{"compound": "ScInLa2Se6", "space_group": "Pm", "method": "r²SCAN", "remark": "doubtful: the cell and its end members may not have kept one structure", "alloy formation enthalpy from the P21/m parent compounds ScLaSe₃ and InLaSe₃ [meV/atom]": 23.9}